Calculated properties

1. HgMg5S4Se2 (P3m1, No. 156), (11-20)-plane biaxial strain: -4.5%: DFT-PBEsol effective mass of electrons 0.19 mₑ